* a-SiO₂ (4.1 OH/nm²), band of the O-C stretch of CH3 bonded to O (mixed with the Si-O stretch of O bonded to Hf and Si; the 3rd highest in wavenumber of 3 such; 2 modes per cell) at the reacting site before the step O-H* + O-Hf(OMe)3* → (O)2Hf(OMe)2* + MeOH (earlier: Hf(OMe)4 monomer binds at O-H and loses OMe as MeOH), cell area 1.5 nm²: r2SCAN+rVV10 (remark: such values missed their lab check in r2SCAN+rVV10; one small patch, and a learned potential made the glass) intensity-weighted mean harmonic frequency 1037 cm⁻¹, harmonic wavenumber ν̃ of the deuterated analogue (D instead of H) 1029 cm⁻¹
* hydroxylated h-La₂O₃(0001) (10.0 OH nm⁻²), band of the bend of OH bonded to Hf and two La (the 2nd highest in wavenumber of 3 such; one mode per cell) at the reacting site before the step O-H* + O-HfCl3* → (O)2HfCl2* + HCl (earlier: HfCl4 binds at O-H and loses Cl as HCl), cell area 1.2 nm²: r2SCAN+rVV10 (remark: such values missed their lab check in r2SCAN+rVV10; one of several forms of this termination) harmonic vibrational wavenumber ν̃ 791 cm⁻¹, harmonic wavenumber ν̃ of the deuterated analogue (D instead of H) 578 cm⁻¹
* wurtzite GaN (P63mc), Li on Ga's site next to Mn on Ga's site, charge -1, Cs symmetry, local vibrational mode: the 2nd highest of 7, in a phonon gap: HSE06 at r2SCAN's lattice (remark: its lab check passed, but had no case like this) ω_harm 510 cm⁻¹
* cubic Sc₂O₃, H at an interstitial site adjacent to H at an interstitial site (Hᵢ–Hᵢ), charge 0, C1 symmetry, local vibrational mode: the 2nd highest of 4, a rattling of H2 mixed with its rotation, which is far from harmonic: r2SCAN meta-GGA (remark: the structure may be metastable in r2SCAN) ω_harm 1094 cm⁻¹, harmonic vibrational frequency of the doubly deuterated defect (both H → D) 784 cm⁻¹
* Mo(110) with a (2×1) half-layer of O in threefold hollows, gain peak (mostly the up-and-down vibration of H bonded to three Mo) in the infrared difference spectrum (after less before, reacting groups only, field normal to the surface, 20 cm-1 line width) of the step H2 → H* + H* (H2 dissociates at a bond to H), cell area 1.1 nm²: r2SCAN+rVV10 (remark: such values missed their lab check in r2SCAN+rVV10; the product may have lower forms) harmonic vibrational wavenumber ν̃ 1342 cm⁻¹
* bare Ru(0001), band of the C-H stretch of CH2 bonded to C and two Ru (the lower in wavenumber of 2 such; 2 modes per cell) at the reacting site after the step Et* → CH2=CH2* + H* (earlier: Et is adsorbed alone), 1.0 nm² cell: DFT (PBEsol) (remark: such values missed their lab check in r2SCAN+rVV10; the product may have lower forms) intensity-weighted mean harmonic frequency 2287 cm⁻¹
* monoclinic ZrO₂, Al atom occupying a Zr lattice site adjacent to a C atom occupying an O lattice site (AlZr–CO), charge +1, at a 3-fold site of O, C1 symmetry, local vibrational mode: the only one, an asymmetric O-C-Al stretch: r2SCAN meta-GGA (remark: its lab check passed, but had no case like this) ω_harm 987 cm⁻¹, harmonic vibrational wavenumber after ¹²C → ¹³C isotopic substitution of the defect's C 962 cm⁻¹, harmonic LVM frequency with one ¹⁶O located 1.43 Å from the defect C replaced by ¹⁸O 977 cm⁻¹
* ferroelectric orthorhombic HfO₂, Y atom occupying a Hf lattice site adjacent to H at an interstitial site (Y_Hf–Hᵢ), charge -2, C1 symmetry, local vibrational mode: the 2nd highest of 3: RPBE at r2SCAN's lattice ω_harm (96-site cell, 1 k-point) 1244 cm⁻¹